Computed values

Formula	Functional	Remark	Result
orthorhombic Ca2Ge(011) on tetragonal CuGaS2(110)	r2SCAN+rVV10	-	work of separation 1.36 J/m²; shortest distance across 2.39 Å; interface dipole -1.87 eV
Cu(001) on PbF2(110) (fluorite structure)	r2SCAN+rVV10	this method failed a lab check: a work of adhesion's change between two substrates	work of separation 0.580 J/m²; work of adhesion (at most twice the metal's surface energy) 0.579 J/m²; contact angle 136 degrees
hexagonal AuSn(10-10) on C49 ZrSi2(021)	r2SCAN+rVV10	-	work of separation 1.60 J/m²; shortest distance across 2.40 Å; contact potential -0.554 eV
hexagonal SrTa4O11(10-12) on ilmenite-type CaSnO3(01-12)	r2SCAN+rVV10	-	work of separation 1.87 J/m²; shortest distance across 1.88 Å; interface dipole 1.04 eV
delafossite PtCoO2(01-12) on tetragonal CdSnP2(100)	r2SCAN+rVV10	this method failed a lab check: work of separation	work of separation 1.42 J/m²
wolframite-type ZnWO4(010) on tetragonal CuInS2(101)	r2SCAN+rVV10	-	work of separation 0.493 J/m²; shortest distance across 2.04 Å; interface dipole 0.0917 eV
Ag(001) bonded to HfO2(110) (polar orthorhombic hafnia type)	r2SCAN+rVV10	this method failed a lab check: a work of adhesion's change between two substrates	work of separation 1.05 J/m²; work of adhesion (at most twice the metal's surface energy) 1.05 J/m²; contact angle 101 degrees
cubic ScPtSb(110) on cubic InSb(110)	r2SCAN+rVV10	-	work of separation 1.66 J/m²; shortest distance across 2.74 Å; interface dipole 0.0921 eV
hexagonal Ti2AlC(0001) on monoclinic YTaO4(010)	r2SCAN+rVV10	this method failed a lab check: work of separation	work of separation 2.40 J/m²
cubic SrTl(110) on orthorhombic perovskite BaTiO3(010)	r2SCAN+rVV10	this method failed a lab check: work of separation	work of separation 1.72 J/m²
bct In(110) on cubic YMg(110), coincidence cell 4	r2SCAN+rVV10	-	work of separation 2.02 J/m²; shortest distance across 3.01 Å; contact potential 0.386 eV
P4/mmm Sr2Nb5O9(001) on P-4m2 InGaAs2(001) [zincblende (100)]	r2SCAN+rVV10	this method failed a lab check: work of separation	work of separation 1.14 J/m²